First-principles data

pristine (001) facet of C54-type TiSi<sub>2</sub>, surface Ti atom (bonded to H and 8 Si, and to C and Zn of the adsorbate; 0.1 Å above the adsorbate-free surface's top heavy atom; one of 2 alike) beside intact adsorbed ZnEt2, coverage 0.64 per nm²; PBEsol ΔSCF on r2SCAN+rVV10 geometries (remark: its lab check passed, but had no case like this; the thin slab distorts; the surface is metastable, as it has a lower form); Ti 2p3/2 chemical shift referenced to the substrate's own Ti 2p3/2 line 0.67 eV
bare anatase-phase TiO<sub>2</sub> (101) substrate, surface Ti atom (bonded to 5 O, and to O of the adsorbate; 0.7 Å below the adsorbate-free surface's top heavy atom) beside the adsorbed product of the step MoO2Cl2 → MoO2Cl* + Cl*, coverage 0.86 per nm²; PBEsol ΔSCF on r2SCAN+rVV10 geometries (remark: its lab check passed, but had no case like this; the product may have lower forms; less sure for a transition metal in a compound); Ti 2p3/2 chemical shift referenced to the substrate's own Ti 2p3/2 line -0.03 eV
hydroxylated m-HfO<sub>2</sub>(-111) slab with 2.3 singly coordinated and 2.3 bridge-bonded OH groups per nm² of surface, Ti atom (in Cl3Ti; bonded to 3 Cl, and to 2 O of the surface) of the adsorbed product of the step O-H* + TiCl4 → O-TiCl3* + HCl, coverage 0.76 per nm²; HSE06 ΔSCF on r2SCAN+rVV10 geometries (remark: not checked against measurements; the product may have lower forms; less sure, as electrons probably drifted into a level that the hole pulls down; less sure for a transition metal in a compound); ΔBE(Ti 2p3/2) vs. gas-phase TiCl<sub>4</sub> (reference Ti bonded to 4 Cl) -2.19 eV
bare TiN(100) surface, surface Ti atom (bonded to 5 N, and to O of the adsorbate; 0.1 Å below the adsorbate-free surface's top heavy atom; one of 2 alike) beside intact adsorbed CF3COOH, coverage 0.86 per nm²; PBEsol ΔSCF on r2SCAN+rVV10 geometries (remark: its lab check passed, but had no case like this; at best metastable, as a reacted form is lower); Ti 2p3/2 chemical shift referenced to the substrate's own Ti 2p3/2 line 0.04 eV
bare TiC(100) surface, surface Ti atom (bonded to 6 C; 2.2 Å below the surface's top heavy atom; one of 13 alike); PBEsol ΔSCF on r2SCAN+rVV10 geometries (remark: its lab check passed, but had no case like this); Ti 2p3/2 chemical shift referenced to the substrate's own Ti 2p3/2 line 0.02 eV
hydrogen-passivated Si(100)-2×1 surface with a single H on every dimer atom, Ti atom (in C6H18N3Ti; bonded to 3 N, and to Si of the surface) of the adsorbed product of the step Si-H* + Ti(NMe2)4 → Si-Ti(NMe2)3* + HNMe2, coverage 0.85 per nm²; r2SCAN ΔSCF on r2SCAN+rVV10 geometries (remark: not checked against measurements; the product may have lower forms; less sure for a transition metal in a compound); core-level Ti 2p3/2 binding-energy shift (relative to Ti bonded to 4 N in gaseous Ti(NMe2)4) -0.29 eV; initial-state part of the Ti 2p3/2 shift (relative to Ti bonded to 4 N in gaseous Ti(NMe2)4) 1.23 eV; final-state (screening) part of the Ti 2p3/2 shift (relative to Ti bonded to 4 N in gaseous Ti(NMe2)4) -1.52 eV
β-Si3N4(0001) with 6.0 NH2 and 6.0 NH per nm², Ti atom (bonded to 4 Br, and to N of the surface) of intact adsorbed TiBr4, coverage 0.67 per nm²; PBEsol ΔSCF on r2SCAN+rVV10 geometries (remark: not checked against measurements; less sure, as electrons probably drifted into a level that the hole pulls down; less sure for a transition metal in a compound); ΔBE(Ti 2p3/2) vs. gas-phase TiBr<sub>4</sub> (reference Ti bonded to 4 Br) -2.95 eV
bare amorphous InGaZnO4, Ti atom (in C6H18N3Ti; bonded to 3 N, and to O of the surface) of reacted Ti(NMe2)4 (split into C6H18N3Ti (on O and Zn) and C2H6N (on Ga)), coverage 0.86 per nm²; r2SCAN ΔSCF on r2SCAN+rVV10 geometries (remark: not checked against measurements; one small patch, and a learned potential made the glass; other products may be lower; less sure, as electrons probably drifted into a level that the hole pulls down; less sure for a transition metal in a compound); core-level Ti 2p3/2 binding-energy shift (relative to Ti bonded to 4 N in gaseous Ti(NMe2)4) 2.06 eV; final-state (screening) part of the Ti 2p3/2 shift (relative to Ti bonded to 4 N in gaseous Ti(NMe2)4) -0.93 eV